First-principles data

r2SCAN meta-GGA predicts that Ba3GeS4 (P4/mmm) has a mean electron mass of 0.28 m_e.
PET-MAD-S 1.6 (machine-learned potential) gives MgIn2Se2Te2 (C2) a shear modulus (Hill average) of 14.62 GPa, a Young's modulus (Hill average) of 37.15 GPa, a Poisson's ratio (Hill average) of 0.271, a longitudinal speed of sound in a polycrystal of 3.087 km/s, a transverse speed of sound in a polycrystal of 1.731 km/s and an elastic Debye temperature of 179.8 K.
DFT (PBEsol) predicts that GePtS3Se (Pm) (remark: doubtful: it includes the strain energy of another functional's geometry) has an energy of formation of -0.40 eV/atom.
HSE06 hybrid DFT predicts that Cs2PdH6 (Fm-3m) has a Poisson's ratio (Hill average) of 0.306, a longitudinal speed of sound in a polycrystal of 2.401 km/s, a transverse speed of sound in a polycrystal of 1.269 km/s and an elastic Debye temperature of 154.2 K.